Computed values

[LAK ΔSCF on r2SCAN geometries] amorphous 2:1:2 indium-gallium-zinc oxide, O atom (of a hydroxyl; neighbours Ga at 1.96 Å (which has 5 O), In at 2.26 Å (6 O), In at 2.26 Å (6 O); H at 1.004 Å; 1.0 Å from the defect) at interstitial H (charge +1; as a hydroxyl; nearest metals Ga at 2.5 Å, Ga at 2.5 Å, Zn at 2.6 Å, In at 2.7 Å and In at 2.7 Å) (remark: a learned potential made the glass; includes a lasting rearrangement of the glass; without the cell's charged background, about 0.2 eV higher per unit of positive charge): ΔBE(O 1s) relative to the O mean in the defect-free film = 1.80 eV
[r2SCAN ΔSCF] a-InGaO (In:Ga = 1:1), O atom (neighbours Ga at 1.81 Å (which has 4 O), Ga at 1.92 Å (5 O), In at 2.22 Å (5 O); 3.31 Å from the defect) at an O vacancy holding one H (charge -1; as H on metal; the missing O was bonded to 3 In and 1 Ga; nearest metals Ga at 1.5 Å, In at 2.4 Å, In at 2.4 Å, In at 2.5 Å and Ga at 3.6 Å) (remark: not checked against measurements; a learned potential made the glass; it may ionize in a larger cell; metals trap two of the electrons, and in HSE06 such forms are almost never as stable as charge +1; without the cell's charged background, about 0.2 eV higher per unit of positive charge): ΔBE(O 1s) relative to the O mean in the defect-free film = -0.79 eV
[r2SCAN ΔSCF] alpha-SnO, F-on-O substitution paired with an O monovacancy, charge +1, atom: O with 4 Sn at 2.15 to 2.26 Å, 2.7 Å from the defect (remark: such values missed their lab check): O 1s core-level shift (CLS) referenced to the ideal bulk crystal = 0.29 eV, initial-state contribution to the O 1s core-level shift relative to the perfect crystal = 0.41 eV, final-state relaxation contribution to the O 1s BE shift from the perfect-lattice value = -0.12 eV
[r2SCAN ΔSCF] α-Al2O3, Ga-on-Al substitution paired with a Hf-on-Al substitution, charge -1, atom: O with 2 Al at 1.77 to 1.78 Å and 1 Hf at 2.03 Å, 2.0 Å from the defect (remark: such values missed their lab check): O 1s core-level shift (CLS) referenced to the ideal bulk crystal = -1.62 eV, initial-state contribution to the O 1s core-level shift relative to the perfect crystal = -1.29 eV, final-state relaxation contribution to the O 1s BE shift from the perfect-lattice value = -0.33 eV
[HSE06 ΔSCF on r2SCAN+rVV10 geometries] dimerized Si(100) (2×1) fully covered by OH/H pairs, one per dimer, with the OH groups in line along one side of the row, O atom (in a molecule with no bond to the surface; bonded to H and C; donating an H bond to O) of intact adsorbed CF3COOH, coverage 0.85 per nm² (remark: not checked against measurements; the surface is metastable, as it has a lower form; at best metastable, as a reacted form is lower; less sure, as electrons probably drifted into a level that the hole pulls down): O 1s binding energy shift relative to O bonded to H and C in gas-phase CF3COOH = -2.72 eV
[HSE06 ΔSCF on r2SCAN geometries] amorphous 1:3:6 indium-gallium-zinc oxide, O atom (neighbours Ga at 1.84 Å (which has 4 O), Zn at 1.94 Å (4 O), Zn at 1.98 Å (3 O), Zn at 2.30 Å (4 O); 2.55 Å from the defect) at interstitial H (charge -1; as H on metal; nearest metals Zn at 1.7 Å, Zn at 1.7 Å, Ga at 2.9 Å, Zn at 3.1 Å and Ga at 3.4 Å) (remark: not checked against measurements; a learned potential made the glass; usually not the lowest form at this charge; without the cell's charged background, about 0.2 eV higher per unit of positive charge): ΔBE(O 1s) relative to the O mean in the defect-free film = -0.05 eV
[PBEsol ΔSCF on HSE06 geometries] interface model of orthorhombic Hf0.5Zr0.5O2(100) on a-SiO2, O atom (bonded to 1 Si at 1.61 Å, 1 Zr at 2.17 Å and 1 Hf at 2.49 Å; 2.9 Å from the defect's centre; 0.2 Å into the amorphous SiO2 from the interface) at an O vacancy with added Cl (charge 0; spin moment 1 μB; 0.6 Å into the orthorhombic Hf0.5Zr0.5O2 from the interface) in a stack (remark: atoms' shifts narrowly missed their lab check; one small model of the interface; the alloy is an ordered stand-in; the mean of any spin-split line; includes this model's interface dipole): O 1s BE shift with respect to the mean line of pristine o-Hf0.5Zr0.5O2 = 0.46 eV
[PBEsol ΔSCF on r2SCAN+rVV10 geometries] bare (0001)-oriented cobalt surface, O atom (in C5MoO5; bonded to C; one of 3 alike) of the adsorbed product of the step Mo(CO)6 → Mo(CO)5* + CO*, coverage 1.19 per nm² (remark: not checked against measurements; the product may have lower forms): O 1s XPS chemical shift (work function of the adsorbate-free surface added) from O bound to C in gas-phase molybdenum hexacarbonyl = -2.35 eV
[PBEsol ΔSCF on HSE06 geometries] SiO2 on the polar faces of GaN, O atom (bonded to 1 Si at 1.54 Å and 1 Ga at 1.85 Å with an angle of 155°; 2.6 Å from the defect's centre; 1.0 Å into the amorphous SiO2 from the interface at the Ga face (0001) of GaN) at an O vacancy (charge +2; 0.7 Å into the amorphous SiO2 from the interface at the Ga face (0001) of GaN) in a stack (remark: atoms' shifts narrowly missed their lab check; one small model of the interface): O 1s core-electron binding energy shift (ΔCEBE), zeroed at the interior average of the amorphous SiO2 film without the defect = 0.74 eV, O 1s ΔBE (initial-state part, ref. mean BE inside a-SiO2 without the defect) = 1.66 eV, screening contribution to the O 1s binding-energy shift with respect to the average inside the a-SiO2 without the defect = -0.92 eV
[LAK ΔSCF on r2SCAN geometries] a-InZnO (In:Zn = 1:2), O atom (neighbours Zn at 2.02 Å (which has 4 O), In at 2.14 Å (6 O), In at 2.18 Å (6 O)), defect-free, quenched sample 5 (remark: not checked against measurements; a learned potential made the glass): ΔBE(O 1s) relative to the O mean in the defect-free film = 0.01 eV
[HSE06 ΔSCF on r2SCAN geometries] amorphous In-Zn oxide (In:Zn = 5:1), O atom (neighbours In at 2.05 Å (which has 5 O), In at 2.08 Å (5 O), In at 2.09 Å (5 O)), defect-free, quenched sample 4 (remark: not checked against measurements; a learned potential made the glass): ΔBE(O 1s) relative to the O mean in the defect-free film = 0.26 eV
[r2SCAN ΔSCF on HSE06 geometries] (001)Si/HfO2 structure, O atom (bonded to 1 B at 1.36 Å and 1 Si at 1.70 Å with an angle of 135°; bonded to the added B; 0.2 Å into the Si from the interface) at a Si dangling bond (backed by two Si and one O) with B in place of the Si (charge 0; 0.9 Å into the Si from the interface) in a stack (remark: atoms' shifts narrowly missed their lab check; one small model of the interface): O 1s binding energy shift with respect to the same atom without the defect = 0.35 eV
[RPBE ΔSCF on r2SCAN+rVV10 geometries] bare (111)-oriented rhodium surface, O atom (bonded to C; O-C 1.18 Å; one of 4 alike) of intact adsorbed dicobalt hexacarbonyl tert-butylacetylene, coverage 1.01 per nm² (remark: not checked against measurements; partly dissociated, with a bond stretched by over 18%; at best metastable, as a reacted form is lower): ΔEB(O 1s) + Φ(adsorbate-free surface), relative to gaseous Co2(CO)6(HC≡CtBu), O bonded to C = -3.45 eV
[LAK ΔSCF on r2SCAN geometries] amorphous Ga2O3, O atom (neighbours Ga at 1.87 Å (which has 4 O), Ga at 1.93 Å (6 O), Ga at 1.94 Å (3 O); 2.72 Å from the defect) at an O vacancy with one H 3.0 Å away (charge -1; as H on metal; the missing O was bonded to 3 Ga; the metals nearest to the vacant site are Ga at 1.5 Å, Ga at 1.8 Å, Ga at 2.3 Å, Ga at 3.2 Å and Ga at 3.5 Å) (remark: not checked against measurements; a learned potential made the glass; metals trap two of the electrons; without the cell's charged background, about 0.2 eV higher per unit of positive charge): ΔBE(O 1s) relative to the O mean in the defect-free film = -0.14 eV
[HSE06 ΔSCF] nitrided SiO2/Si(001), O atom (bonded to 2 Si at 1.63 to 1.64 Å with an angle of 152°; 1.6 Å from the defect's centre; 5.5 Å into the amorphous SiO2 from the other interface) at a Si dangling bond (backed by three O) (charge 0; spin moment 1 μB; 5.9 Å into the amorphous SiO2 from the interface) in a stack (remark: atoms' shifts narrowly missed their lab check; one small model of the interface; the mean of any spin-split line): O 1s core-electron binding energy shift (ΔCEBE), zeroed at the interior average of the amorphous SiO2 film without the defect = -0.17 eV
[PBEsol ΔSCF on r2SCAN+rVV10 geometries] hydroxylated (-111) face of monoclinic-phase HfO2 bearing 2.3 terminal and 2.3 bridging OH groups per square nanometer, O atom (bonded to C and Ti; one of 2 alike) of intact adsorbed Ti(OiPr)4, coverage 0.57 per nm² (remark: not checked against measurements): O 1s core-level shift (CLS) vs. O bonded to C and Ti in gas-phase Ti(OiPr)4 = -0.29 eV